Simulation summary

Rh(CH2CHCH2)3* → Rh(CH2CHCH2)2* + CH2CHCH2* on NH/Rh(211) (NH precoverage = 7.9 nm⁻²), surface cell area 1.78 nm² by rev-vdW-DF2 (remark: this method missed its lab check on clean surfaces' barriers; the clean surface's value is doubtful) -> energy of the transition state less that on the clean surface, both relative to the gas 2.55 eV
decomposition of adsorbed Al(CH3)3 to adsorbed Al(CH3)2 and CH3 over the molybdenum (321) surface with 7.2 preadsorbed CH3 per square nanometer, surface cell area 1.11 nm² by r²SCAN+rVV10//rev-vdW-DF2 (remark: the same calculation in rev-vdW-DF2 missed its lab check on clean surfaces' barriers; the saddle has no imaginary mode on a rigid slab; the layer rearranges into a higher form than its reference, and a lower one may exist; the search may have missed a lower arrangement of the layer; it binds differently on the clean surface; the clean surface's value is doubtful) -> energy of the transition state less that on the clean surface, both relative to the gas 2.88 eV
reaction IrCl(CO)3* → Ir(CO)3* + Cl* on Si-terminated IrSi(011) (axes b < a < c) precovered with 7.6 CH3 per nm², surface cell area 1.57 nm² by RPBE//rev-vdW-DF2 (remark: the saddle has no imaginary mode on a rigid slab; the surface itself rearranges; the layer rearranges into a higher form than its reference, and a lower one may exist; it binds differently on the clean surface) -> energy of the transition state less that on the clean surface, both relative to the gas 4.46 eV
the reaction Ru(MeCp)2* + O* → Ru(MeCp)* + cyclo[C(CH3)(O)CHCHCHCH]* on Ru(0001) precovered with 7.5 O per nm², 1.59 nm² cell by rev-vdW-DF2 (remark: this method missed its lab check on clean surfaces' barriers; only an estimate, as no saddle converged; the clean surface's cell may differ in width; the clean surface's value is doubtful; it binds differently on the clean surface) -> energy of the transition state less that on the clean surface, both relative to the gas 2.03 eV